alpha-quartz SiO2 [P3221], Cu on Si's site, charge 0, spin 3/2, about C2 symmetry, nucleus: Cu with 4 O at 1.78 to 1.79 Å, part of the defect and with the most spin by DD-PBE0 on HSE06 geometries → site spin magnetisation (Voronoi-cell integration) 1.209 electrons
monoclinic HfO2 [P21/c], Ti on Hf's site, charge +1, spin 1/2, about C1 symmetry, nucleus: Hf with 7 O at 2.03 to 2.23 Å, 2.23 Å from the atom with the most spin by r2SCAN on HSE06 geometries → site spin magnetisation (Voronoi-cell integration) -0.012 electrons
sinoite (disilicon dinitride oxide), (V_O + V_Si) complex, charge 0, spin 1, about C1 symmetry, nucleus: Si with 1 O at 1.63 Å and 3 N at 1.69 to 1.74 Å, 1.69 Å from the atom with the most spin, the lower in isotropic coupling's size of 2 such by HSE06 hybrid DFT (remark: the ground state is unsure) → site spin magnetisation (Voronoi-cell integration) 0.009 electrons, site-projected net spin of s character (PAW sphere) -0.003 electrons, PAW-sphere p spin population of the atom -0.004 electrons, integrated d spin density inside the atomic PAW sphere 0.011 electrons
elemental silicon, Co_Si center, charge -1, spin 1, about Cs symmetry, nucleus: Si with 4 Si at 2.34 to 2.36 Å, 3.9 Å from the atom with the most spin by r2SCAN on HSE06 geometries → site spin magnetisation (Voronoi-cell integration) 0.023 electrons
beta-trisilicon tetranitride, (Ge_Si + O_i) complex, charge -1, spin 1/2, about C1 symmetry, nucleus: Si with 4 N at 1.71 to 1.74 Å, 2.84 Å from the atom with the most spin by HSE06 hybrid DFT (remark: this charge is never the stable one) → site spin magnetisation (Voronoi-cell integration) -0.001 electrons, PAW-sphere p spin population of the atom -0.001 electrons, integrated d spin density inside the atomic PAW sphere 0.001 electrons
4H-SiC [P63mc], O on C's site next to P on Si's site, 4H polytype, charge +2, spin 1/2, on the hexagonal site of C and the quasi-cubic site of Si, about Cs symmetry, nucleus: Si with 4 C at 1.87 to 1.92 Å, 3.09 Å from the atom with the most spin, mean of 2 alike by r2SCAN on HSE06 geometries → site spin magnetisation (Voronoi-cell integration) 0.007 electrons
zinc blende SiGe, (B_Ge + V_Si) complex, an ordered alloy, charge -1, spin 1, about C3v symmetry, nucleus: Si with 4 Ge at 2.40 to 2.41 Å, 6.2 Å from the atom with the most spin, mean of 6 alike by PBEsol on HSE06 geometries (remark: the ground state is unsure) → site spin magnetisation (Voronoi-cell integration) 0.019 electrons
gallium(III) arsenide, As_i center, charge 0, spin 1/2, about Cs symmetry, nucleus: Ga with 4 As at 2.35 to 2.50 Å, 2.35 Å from the atom with the most spin by PBEsol on HSE06 geometries → site spin magnetisation (Voronoi-cell integration) 0.015 electrons
indium(III) phosphide, V_P center, charge +2, spin 1/2, about C3v symmetry, nucleus: In with 3 P at 2.51 Å, 4.64 Å from the atom with the most spin by DD-PBE0 on HSE06 geometries (remark: this charge is never the stable one) → site spin magnetisation (Voronoi-cell integration) 0.138 electrons
indium gallium zinc oxide [P2/m], Co_Ga center, Ga and Zn ordered in rows, charge +1, spin 3/2, about Cs symmetry, nucleus: Co with 5 O at 1.84 to 1.96 Å, part of the defect and with the most spin by HSE06 hybrid DFT (remark: the ground state is unsure) → site spin magnetisation (Voronoi-cell integration) 2.531 electrons, site-projected net spin of s character (PAW sphere) 0.004 electrons, PAW-sphere p spin population of the atom 0.057 electrons, integrated d spin density inside the atomic PAW sphere 2.436 electrons
rutile stannic oxide [P42/mnm], O_i center, charge +1, spin 1/2, about C1 symmetry, nucleus: Sn with 6 O at 1.96 to 2.11 Å, 2.11 Å from the atom with the most spin by PBEsol on HSE06 geometries → site spin magnetisation (Voronoi-cell integration) 0.001 electrons
germanium, (B_Ge + V_Ge) complex, at the measured lattice, charge 0, spin 1/2, about Cs symmetry, nucleus: Ge with 4 Ge at 2.45 to 2.46 Å, 6.26 Å from the atom with the most spin, mean of 2 alike by PBEsol on HSE06 geometries (remark: sensitive to the k-mesh) → site spin magnetisation (Voronoi-cell integration) 0.019 electrons
monoclinic zirconium oxide [P21/c], Cu_Zr center, charge -2, spin 1/2, about C1 symmetry, nucleus: Cu with 4 O at 1.91 to 2.10 Å, part of the defect and with the most spin by PBEsol on HSE06 geometries → site spin magnetisation (Voronoi-cell integration) 0.590 electrons
HfSiO4 [I41/amd], vacancy of O next to a vacancy of Si, charge -3, spin 1/2, about Cs symmetry, nucleus: Hf with 7 O at 2.12 to 2.27 Å, with the most spin by DD-PBE0 on HSE06 geometries → site spin magnetisation (Voronoi-cell integration) 0.460 electrons
wurtzite AlN [P63mc], interstitial N, charge -2, spin 1/2, about Cs symmetry, nucleus: Al with 4 N at 1.77 to 1.90 Å, 3.1 Å from the atom with the most spin by HSE06 hybrid DFT (remark: this charge is never the stable one) → site spin magnetisation (Voronoi-cell integration) 0.007 electrons, site-projected net spin of s character (PAW sphere) -0.001 electrons, integrated d spin density inside the atomic PAW sphere 0.004 electrons
hafnium zirconate [Pc], V_Hf center, polar orthorhombic phase, Hf and Zr in alternate (001) planes, charge -3, spin 1/2, about C1 symmetry, nucleus: Hf with 7 O at 2.04 to 2.26 Å, 3.21 Å from the atom with the most spin by HSE06 hybrid DFT (remark: this charge is never the stable one) → site spin magnetisation (Voronoi-cell integration) -0.002 electrons, integrated d spin density inside the atomic PAW sphere -0.002 electrons